When Ir(C2H4)2Cp adsorbed on Si-terminated IrSi(011) (axes b < a < c) is calculated with rev-vdW-DF2 (remark: an adsorbed state has a lower form, perhaps behind a barrier), the d_min(Ir–Si), adsorbate Ir to surface Si is 2.83 Å, the length of the longest Ir-C bond within the adsorbed species is 2.31 Å and the longest intra-adsorbate C-C bond length is 1.44 Å.